Simulation summary

formula & case & theory & remark & result \\
\hline
lone platinum (Pt) atom on free-standing pristine graphene, lattice stretched 6% in both in-plane directions & as adsorbed & r2SCAN+rVV10 & - & Bader charge of Pt 0.07 e; atomic moment of platinum by Hirshfeld analysis 0.00 μ_B; net spin magnetization 0 μ_B; nearest-neighbor Pt–C distance 2.05 Å \\
Ru(0001) with a quarter monolayer of atomic oxygen adsorbed at hcp hollows in a (2×2) arrangement & O atom (in O2; bonded to O, and to 2 Ru of the surface) of reacted O3 (split into O (on Ru) and O2 (on Ru)), coverage = 0.99/nm2 & r2SCAN ΔSCF on r2SCAN+rVV10 geometries & other products may be lower & O 1s BE (vs. E$_{F}$, one-point calibration to experiment) 531.17 eV \\